1. sphalerite zinc telluride, Cl–vacancy complex (ClTe–VZn), q = -1, C3v: PBEsol at r2SCAN's lattice average distance between the defect Cl and its 3 neighbouring Zn atoms in a supercell of 64 lattice sites sampled at a single k-point 2.564 angstrom